Calculated properties

When cubic FeNb6Rh (space group Pm-3, cubic) is calculated with PET-OMat-S (machine-learned potential), the lowest q = 0 optical phonon frequency ν_opt (minus sign if imaginary) is 121.3 cm⁻¹.